Calculated properties

indium grain-boundary diffusion along the CSL Σ5 (310)[001] symmetric tilt boundary in face-centred cubic rhodium was studied in RPBE (remark: the same calculation in r2SCAN missed its lab check), where its migration barrier of the pair of substitutional In and a vacancy on Rh sites (along [001]) equals 1.48 eV and its migration barrier of the pair of substitutional In and a vacancy on Rh sites (along [1-30]) equals 1.41 eV.